First-principles data

Hf2TiS5Se in Cm, +1.5% uniaxial strain along [100]
functional: optB88-vdW
calculated lowest direct bandgap: 0.493 eV

TiAg in Pmma, #51, -2.4% biaxial strain in the (010) plane
functional: HSE03
density of states within about 0.2 eV of the Fermi energy: 0.592 states/eV per atom
spin polarization near EF: -10.40 %
largest local magnetic moment (spin contribution): 1.246 μB
mean in-plane normal stress in the tension-positive convention: -4.597 GPa

TiPt₆Pd in P4/mmm, #123, +1% biaxial strain in the (001) plane
functional: MACE-MPA-0 (machine-learned potential)
energy relative to the unstrained structure: 2.041 meV per atom
mean in-plane normal stress in the tension-positive convention: 2.058 GPa

Sn6Si3Ge in R3m, at 4.5 GPa
functional: HSE06
calculated energy gap: 0.31 eV

CsK₂YNb₂O₈ in P-3m1, #164
functional: DD-r²SCANH
calculated energy gap: 7.75 eV

GaBNP in P3m1
functional: BLYP
hole effective mass mh* harmonically averaged over directions: 0.381 m0

TiHfPtSe₆ in P312, #149
functional: rVV10
remark: doubtful: the gap is so narrow that the bands may be inverted
hole effective mass mh* harmonically averaged over directions: 0.313 m0

HgSn2ZnS4 in C2/m
functional: SOGGA
cell volume per atom: 20.9 Å³/atom